Simulation summary

Task: estimate the r2SCAN with half a core hole result for an O atom (neighbours Ga at 1.83 Å (which has 4 O), Ga at 1.92 Å (5 O), Ga at 2.05 Å (5 O)) in amorphous In-Ga oxide (In:Ga = 1:5) (defect-free, quenched sample 1, 1 eV broadening, energy scale calibrated to ZnO's measured peak) (remark: such values missed their lab check; a learned potential made the glass).
Answer: oxygen K-edge XAS onset (0.25 Mb cross-section threshold) 532.38 eV, O K-edge XAS centroid (528–548 eV) 539.19 eV, energy of the 1st of 3 peaks in the oxygen K-edge X-ray absorption spectrum 534.6 eV, E_peak (O K-edge XAS, 2nd of 3 peaks) 541.6 eV and energy of the 3rd of 3 peaks in the O K-edge XAS spectrum 544.3 eV

Task: estimate the rev-vdW-DF2 result for the dissociation of adsorbed CH₃CH₂CH₃ into adsorbed CH₃CH₂CH₂ and H on Rh(100) (remark: not checked against measurements).
Answer: reaction energy at infinite separation of the adsorbed species -0.05 eV

Q: What does PBEsol give for a complex of N on the S site and N on the S site in 2H-WS₂ (space group P6₃/mmc) (2H polytype, at the measured lattice, charge 0, Cs symmetry, local vibrational mode: the 2nd highest of 8, shared by the defect's N and N)?
A: The wave number within the harmonic approximation is 608 1/cm.

Q: What does ωB97M-V/SMD//B3LYP-D4 give for the second intermediate in the aqueous cleavage of the Si-Si bond of SiF3-Si(SiH3)2GeH3 (a cluster model of SiGe) by HF (3 further explicit waters, etchant at 1 mol/L, associative path; at this point: adduct)?
A: The WBI(Si–Si_leaving) is 0.79, the central Si atomic charge (IAO) is 1.72 e, the IAO charge on the leaving Si is -0.23 e and the Wiberg bond index (WBI) for the new Si-O bond is 0.30.

Q: What does HSE06 give for a complex of an O vacancy and Ba on the Hf site in monoclinic HfO₂ (charge +1, spin 1/2, on the O site with 3 Hf at a mean 2.08 Å, about C1 symmetry, nucleus: Hf with 7 O at 2.06 to 2.25 Å, 3.39 Å from the atom with the most spin) (remark: this charge is never the stable one)?
A: The spin density integrated over the atom's Voronoi cell is -0.002 electrons and the Nd↑ − Nd↓ in the atom's PAW sphere is -0.002 electrons.

Task: estimate the ωB97X-D3(BJ) result for an intermediate of the gas-phase protolysis Pt(CH3)2CpCl + HCl → Pt(CH3)CpCl2 + CH4 (2S + 1 = 1, sole reacting bonds: old Pt-C, new H-C).
Answer: distance between the Pt and C atoms whose bond is broken in the reaction 2.47 Å, Mayer bond index of the Pt-C bond that the reaction cleaves 0.38, distance between the H and Cl atoms whose bond is broken in the reaction 2.35 Å, Mayer bond index of the H-Cl bond that the reaction cleaves 0.16, r(Pt–Cl) for the bond made in the reaction 3.49 Å and Mayer bond order of the new Pt–Cl bond made by the reaction 0.16

Q: What does r2SCAN ΔSCF on r2SCAN+rVV10 geometries give for an F atom (bonded to C; F-C 1.32 Å; one of 3 alike) of intact adsorbed hexafluoroacetylacetone (enol) on bare (010)-oriented β-Ga₂O₃ surface (0.73 nm⁻² coverage) (remark: its lab check passed, but had no case like this; the surface is metastable, as it has a lower form; at best metastable, as a reacted form is lower; a bond of the surface opens)?
A: The F 1s binding energy (referenced to the vacuum level of the adsorbate-free surface, calibrated to one measured line) is 694.49 eV.

Q: What does DD-PBE0 on HSE06 geometries give for a complex of Sc on the Hf site and F on the O site in ordered Hf₀.₅Zr₀.₅O₂ (space group Pc) (polar orthorhombic phase, Hf and Zr in alternate (001) planes, charge -1, spin 1/2, on the O site with 2 Hf and 1 Zr at a mean 2.11 Å, about C1 symmetry, nucleus: Zr with 7 O at 2.06 to 2.26 Å, 3.52 Å from the atom with the most spin) (remark: hardly checked against measurements for such a metal; much of the isotropic part may be the PAW potential's error; the isotropic part is numerically unsure by about 3 MHz; the orbital term is left out, and may be large; the isotropic part lacks core polarization)?
A: The a_iso(⁹¹Zr) is -13.3 MHz.